Within r²SCAN on r²SCAN+rVV10 geometries, a C atom (bonded to H, 2 C and Mg; one of 2 alike) of adsorbed MgCp2 (with a ligand detached from its metal) on a-Al2O3 (7.2 OH/nm²) (coverage 0.90 per nm²) (remark: one small patch, and a learned potential made the glass; the surface is metastable, as it has a lower form; partly dissociated, with a bond stretched by over 18%; a bond of the surface opens) is found to have a ground-state Bader charge of C of -0.27 e, a C Bader charge (core-hole state, incl. hole charge) of -1.30 e, a Bader electron gain ΔN of the adsorbate in response to core ionization (overestimates the transferred charge) of 0.11 and a spread of initial-state C 1s binding-energy shifts over like sites (maximum minus minimum) of 0.08 eV.
Within r²SCAN on r²SCAN+rVV10 geometries, a C atom (bonded to 3 H and C; one of 10 alike) of intact adsorbed Sr(C5Me5)2 on silanol-terminated SiO2 (α-cristobalite, (101) face) with 4.9 single ≡Si–OH sites per nm² (coverage 0.61 per nm²) (remark: at best metastable, as a reacted form is lower) is found to have a ground-state Bader charge of C of 0.01 e, a C Bader charge (core-hole state, incl. hole charge) of -1.14 e, a Bader electron gain ΔN of the adsorbate in response to core ionization (overestimates the transferred charge) of 0.05 and a spread of initial-state C 1s binding-energy shifts over like sites (maximum minus minimum) of 0.60 eV.